hybrid DFT (HSE06) gives O_i near the a-HfO2/a-InGa3Zn2O8 interface (1.0 Å into the amorphous InGa3Zn2O8 from interface 2, bonded to 1 Hf + 1 In + 2 O at charge +2, bonded to 2 Hf + 1 In at charge -2) (remark: one site in one model; shallow levels aren't counted; the defect moves or rebonds away from this site) a stable charge state at the a-InGa3Zn2O8 VBM of 2 e and a charge state of lowest formation energy at the conduction band minimum of amorphous InGa3Zn2O8 of -2 e. HISS predicts that In on Al's site near the interface of amorphous Al2O3 on amorphous InGa3Zn2O8 (0.0 Å into the amorphous InGa3Zn2O8 from interface 2, at a site bonded to 4 O) (remark: one site in one model; shallow levels aren't counted) has a stable charge state at the a-InGa3Zn2O8 VBM of 2 e and a charge state of lowest formation energy at the conduction band minimum of amorphous InGa3Zn2O8 of 0.00 e.